{"formula": "OH-terminated α-cristobalite SiO₂(101) bearing 4.9 single Si–OH groups per square nanometer", "case": "surface O atom (bonded to Si, and to Si of the adsorbate; 0.1 Å above the adsorbate-free surface's top heavy atom) beside the adsorbed product of the step O-SiHCl2* + H2O → O-SiHCl(OH)* + HCl (earlier: SiHCl3 binds at O-H and loses Cl as HCl), adsorption density 0.61 nm⁻²", "xc": "r2SCAN ΔSCF on r2SCAN+rVV10 geometries", "remark": "its lab check passed, but had no case like this; the product may have lower forms", "core-level O 1s binding energy (from the vacuum level of the adsorbate-free surface, calibrated to one measured line) [eV]": 538.11, "core-level O 1s binding-energy shift (relative to the substrate's own line) [eV]": 0.14, "initial-state part of the O 1s shift (relative to the substrate's own line) [eV]": 0.04, "final-state (screening) part of the O 1s shift (relative to the substrate's own line) [eV]": 0.10}